Calculated properties

zinc(II) sulfide in P3m1 (-2% (11-20) biaxial strain) was studied in r²SCAN+rVV10, where its strain energy per atom equals 6.985 meV atom⁻¹ and its mean in-plane stress σ_∥ (positive = tensile) equals -2.889 GPa.
Within SCAN, Sc2AlN3 in P-3m1 (-1.5% equibiaxial strain in (0001), other strain components zero) is found to have a strain energy per atom of 9.464 meV atom⁻¹ and a mean in-plane stress σ_∥ (positive = tensile) of -9.761 GPa.
Within r²SCAN+rVV10, Cu2SiS3 in Imm2 (-0.75% (010) biaxial strain) is found to have a strain energy per atom of 1.024 meV atom⁻¹ and a mean in-plane stress σ_∥ (positive = tensile) of -1.276 GPa.
K3GeSe3 in C2/m (-1.2% (010) biaxial strain) was studied in r²SCAN, where its strain energy per atom equals 1.307 meV atom⁻¹ and its mean in-plane stress σ_∥ (positive = tensile) equals -0.562 GPa.